At the DFT-LDA level, rhombohedral ordered ZnS₀.₆Se₀.₄ (R3m, rhombohedral) (+2.4% uniaxial strain along [1-100], other dimensions held) shows a m_e* of 0.13 m_0.
According to GGA-PBE, monoclinic ordered Mg₀.₂₅Zn₀.₇₅O (Pm, monoclinic) has a d_min(O–first shell) of 1.981 Å and a longest O–X distance (X = first-shell neighbor) of 2.021 Å.
According to r²SCAN, CaF2 (Fm-3m) has a m_e* of 0.56 m_0.
According to GGA-PBE, thortveitite-type YDS has a calculated direct gap E_g,dir of 4.861 eV.